HSE06 hybrid DFT predicts that a regular O atom (as a self-trapping site) near the interface of amorphous Al2O3 on amorphous InGaZn4O7 (5.6 Å into the amorphous InGaZn4O7 from interface 1, at a site bonded to 1 In + 2 Zn, Fermi level at the VBM of amorphous InGaZn4O7) (remark: one site in one model; not checked against measurements) has an energy to form charge state +1 from the neutral as-built site of -0.18 eV and an energy to form charge state 0 from the neutral as-built site of 0.00 eV.